First-principles data

r²SCAN+rVV10 run on clean (100) surface of silicon with p(2×2) ordering of buckled dimers, N atom (bonded to 2 C and Zr, and to Si of the surface; one of 2 alike) of intact adsorbed Zr(NEtMe)4, coverage = 0.42/nm2 (remark: partly dissociated, with a bond stretched by over 18%) finished: shortest N–C bond length = 1.48 angstrom, longest N-C bond distance = 1.49 angstrom, r(N-Zr) = 2.43 angstrom, distance from adsorbate N to the bonded surface Si atom = 1.85 angstrom, Δz above the uppermost heavy atom of the adsorbate-free surface = 1.3 angstrom